Simulation summary

We ran r2SCAN meta-GGA on a Zn substitutional on Cd in rhombohedral ordered Mg0.25Cd0.25Hg0.5Te (R3m, no. 160) (1 in 4) and found that its lattice constant a is 4.612 Å, its lattice constant c is 45.03 Å, its mean distance from the doped site to its 4 nearest neighbours is 2.691 Å and its change in volume per atom is -1.261 %.
When KPrS2 (R-3m) is calculated with DFT (PBEsol), the lattice constant a is 4.138 Å and the lattice constant c is 21.68 Å. Measurements on it find a = 4.185, c = 21.75 Å (α-NaFeO2 type, X-ray diffraction).
When a Rh substitutional on Ta in monoclinic TaTe4 (C2/c, no. 15) (1 in 6) is calculated with DFT (PBEsol), the lattice constant a is 9.282 Å, the lattice constant b is 9.191 Å, the lattice constant c is 6.801 Å, the mean distance from the doped site to its 8 nearest neighbours is 2.794 Å and the change in volume per atom is 0.620 %.
When a Ge substitutional on Si in monoclinic Sc2AlSi2 (C2/m, no. 12) (1 in 12) is calculated with r2SCAN meta-GGA, the lattice constant a is 6.786 Å, the lattice constant b is 8.076 Å, the lattice constant c is 3.935 Å, the mean distance from the doped site to its 9 nearest neighbours is 2.740 Å and the change in volume per atom is 0.452 %.
When a Zr substitutional on vanadium in tetragonal V4Co5Sb5 (I-4, no. 82) (1 in 8) is calculated with r2SCAN meta-GGA, the lattice constant a is 9.096 Å, the lattice constant c is 5.788 Å, the mean distance from the doped site to its 4 nearest neighbours is 2.560 Å and the change in volume per atom is 2.279 %.
We ran r2SCAN+D3(BJ) on Se substituting for Te (site 5 of 5) in HfTi4Te10 (P-3m1) (1 in 30) and found that its lattice constant a is 3.817 Å, its lattice constant c is 32.76 Å, its mean distance from the doped site to its 3 nearest neighbours is 2.556 Å and its change in volume per atom is -0.600 %.
We ran r2SCAN meta-GGA on monoclinic TiNb4 (C2/m, no. 12) and found that its lattice constant a is 13.82 Å, its lattice constant b is 4.611 Å, its lattice constant c is 2.829 Å, its density is 7.821 g/cm³, its mean distance to the nearest neighbour is 2.809 Å and its β of the conventional cell is 98.86 °.
We ran r2SCAN meta-GGA on orthorhombic TiHfCN (Pmm2, no. 25) and found that its lattice constant a is 3.154 Å, its lattice constant b is 4.432 Å and its lattice constant c is 6.326 Å.
We ran r2SCAN meta-GGA on Mo substituting for Ta in ScTaCr4 (F-43m) (12.5% Mo) and found that its lattice constant a is 6.950 Å, its mean distance from the doped site to its 16 nearest neighbours is 2.903 Å and its change in volume per atom is -0.392 %.
When Sb substituting for Zn (next to 2 S and 2 Se) in Cd2Zn3S2Se3 (Imm2) (1 in 9) is calculated with r2SCAN meta-GGA, the lattice constant a is 4.151 Å, the lattice constant b is 4.029 Å, the lattice constant c is 29.13 Å, the mean distance from the doped site to its 4 nearest neighbours is 2.786 Å and the change in volume per atom is 2.981 %.
When an Au substitutional on Pd (site 1 of 2) in D022 VPd3 (I4/mmm, no. 139) (1 in 24) is calculated with DFT (PBEsol) (remark: doubtful), the lattice constant a is 3.821 Å, the lattice constant c is 7.735 Å, the mean distance from the doped site to its 12 nearest neighbours is 2.736 Å and the change in volume per atom is 0.738 %.
When a Sn substitutional on Al (site 3 of 4) in triclinic Ga3Al4As2Sb5 (P1, no. 1) (1 in 8) is calculated with r2SCAN meta-GGA, the lattice constant a is 4.331 Å, the lattice constant b is 7.410 Å, the lattice constant c is 12.78 Å, the mean distance from the doped site to its 4 nearest neighbours is 2.786 Å and the change in volume per atom is 2.072 %.
We ran r2SCAN meta-GGA on a Re substitutional on Sc in rock-salt ScSe (25% Re) and found that its lattice constant a is 5.435 Å, its mean distance from the doped site to its 6 nearest neighbours is 2.675 Å and its change in volume per atom is -1.352 %.
When tetragonal CaRh2Ge2 (I4/mmm, no. 139) is calculated with r2SCAN meta-GGA, the lattice constant a is 4.143 Å and the lattice constant c is 10.40 Å.
When an Au substitutional on Zr in 1T-ZrTe2 (P-3m1, no. 164) (1 in 9) is calculated with r2SCAN+rVV10, the lattice constant a is 4.009 Å, the lattice constant c is 6.677 Å, the mean distance from the doped site to its 6 nearest neighbours is 2.905 Å and the change in volume per atom is -0.495 %.
When monoclinic Al7As2Sb5 (Cm, no. 8) is calculated with r2SCAN meta-GGA, the lattice constant a is 7.393 Å, the lattice constant b is 4.269 Å and the lattice constant c is 24.56 Å.